{"compound": "lithium niobite (LiNbO2)", "system": "(11-20) surface plane, 4.3 Å slab", "method": "GGA-PBE", "remark": "doubtful: it includes the strain energy of another functional's geometry", "surface energy per unit area [J/m^2]": 2.16}